Simulation summary

formula & functional & remark & result \\
\hline
amorphous Ni0.62N0.23Mo0.15 & r²SCAN & a learned potential made the glass & density ρ 8.312 g/cm^3; average coordination number 10.113; average bond length 2.436 Å; ΔE_form 0.053 eV atom⁻¹ \\
amorphous In0.48Zn0.26Zr0.26O1.5 & r²SCAN & a learned potential made the glass & static dielectric constant ε0 17.389 \\
amorphous silicon lanthanum aluminum oxynitride (La/(Si+La+Al) = 0.24, Al/(Si+La+Al) = 0.16, N/(N+O) = 0.59) & r²SCAN+rVV10 & a learned potential made the glass & mean Born charge of Al 2.70 e; mean Born charge of La 4.05 e; mean Born charge of N -2.51 e; mean Born charge of O -2.16 e; mean Born charge of Si 3.15 e \\
amorphous Fe0.85B0.1C0.05 & r²SCAN & a learned potential made the glass; some cells are partly ordered & density ρ 7.43 g/cm^3 \\